amorphous InGaZnO4 of low density (4.75 g/cm³), In atom (with a share of the trapped electrons; neighbours O at 2.04, 2.10 and 2.10 Å; nearest metal Zn at 2.79 Å; 1.73 Å from the defect) at an O vacancy (charge 0; the missing O was bonded to 2 In and 1 Ga; nearest metals In at 1.7 Å, Ga at 1.7 Å, In at 1.8 Å, Zn at 3.4 Å and In at 3.8 Å)
functional: r2SCAN meta-GGA
remark: not checked against measurements; a learned potential made the glass; with the core hole its sign may differ
initial-state In 1s core-level shift (CLS) from the mean In binding energy in the defect-free film: 0.34 eV
In 1s binding energy shift without final-state effects, relative to the same atom in the absence of the defect: 0.49 eV